DFT results

Task: estimate the r2SCAN+U, with HSE06's ε∞ result for SrBiFeTiO6 [#146].
Answer: static dielectric constant 40.4

Q: What does r2SCANh give for ilmenite-type TiSnO3?
A: The static dielectric constant is 20.4.

Q: What does r2SCAN+U, with HSE06's ε∞ give for Ba2Gd2Cu2Ti2O11 [Pmc21]?
A: The static dielectric constant is 29.9.

Task: estimate the r2SCANh result for NdTiNbO6 [#14].
Answer: static dielectric constant 21.5
When NdTiNbO6 (aeschynite, Pnma) is measured, the static permittivity is 52 (ceramic, at microwave frequency).

Q: What does r2SCAN+rVV10 give for K3TaSeS3 [#160]?
A: The static dielectric constant is 7.5.

Task: estimate the DFT (r2SCAN) result for La8LuSc5Al2O24 [P-1].
Answer: static dielectric constant 29.0

Q: What does hybrid DFT (HSE06) give for CaB2O4-I?
A: The static dielectric constant is 7.4.

Task: estimate the DFT (r2SCAN) result for Si2BAsO8 [#81].
Answer: static dielectric constant 4.8

Task: estimate the r2SCANh result for La2(N3)NF2 [C2/m].
Answer: static dielectric constant 11.7

Q: What does DFT (r2SCAN) give for Sr3CaB8O16 [#3]?
A: The static dielectric constant is 6.7.

Task: estimate the DFT (r2SCAN) result for NaMg2AlSe4 [#31].
Answer: static dielectric constant 6.6

Task: estimate the DFT (r2SCAN) result for SrGa2TiN4 [#152].
Answer: static dielectric constant 13.2

Q: What does DFT (r2SCAN) give for Sr(ClO3)2 [#4]?
A: The static dielectric constant is 5.6.

Q: What does DFT (r2SCAN) give for YNb3O6 [#182]?
A: The static dielectric constant is 12.5.

Task: estimate the DFT (r2SCAN) result for BiGaO3 [#7].
Answer: static dielectric constant 33.1

Q: What does DFT (r2SCAN) give for Na2B4O7 [#110]?
A: The static dielectric constant is 5.4.

Q: What does r2SCAN+rVV10, with PBEsol+U's ε∞ give for Bi2VTe4 [R-3m]?
A: The static dielectric constant is 65.2.

Q: What does PBE0 give for ErBO3 [#2]?
A: The static dielectric constant is 12.6.

Task: estimate the hybrid DFT (HSE06) result for LiNbO3 [R3].
Answer: static dielectric constant 61.9
Measurements on LiNbO3 (R3c) find a static permittivity of 28 (single crystal, 298 K, component along modulating field).

Q: What does DFT (r2SCAN) give for La2O2Te [#164]?
A: The static dielectric constant is 16.7.

Q: What does r2SCAN+U give for double perovskite Ba2MgMoO6?
A: The static dielectric constant is 22.9.